{"compound": "Ni9IrZn2 intermetallic", "space_group": "P4/mmm, No. 123", "method": "r²SCAN", "bare Drude plasma energy [eV]": 4.65, "lowest bare plasma energy over all polarisations [eV]": 4.04, "plasmonic figure of merit −ε′/ε″ at 633 nm": 0.58, "solar absorptance of an opaque sample [%]": 29, "luminous transmittance T_lum for a 10 nm thin film [%]": 20, "hyperbolic bandwidth [eV]": 0.00}